Calculations on orthorhombic HfZrTaNbSn2 [#39] with HSE06 yield a theoretical VBM–CBM gap of 0.00 eV. Calculations on tetragonal UCuAs2 [#129] (+0.5% biaxial strain in the (001) plane) with r2SCAN yield an average DOS within approximately ±0.2 eV of the Fermi level of 0.685 states/eV per atom, a spin polarization near E_F of 79.47 %, an energy relative to the unstrained structure of 0.572 meV per atom and an average in-plane stress (tensile positive) of 0.904 GPa. Calculations on BaSrCrSnO6 [F-43m] with PBEsol yield a theoretical VBM–CBM gap of 0.00 eV. With HSE06, we obtain for rhombohedral Tl3WO3F3 [#146] (at 8 GPa) a lattice constant a of 6.388 Å, a cell parameter along the c axis of 13.80 Å, a density of 9.216 g/cm3, an average distance from each atom to its closest neighbor of 2.121 Å, a shortest Tl–neighbor distance in the first coordination shell of 2.619 Å and a longest Tl–neighbour distance in the first coordination sphere of 2.983 Å.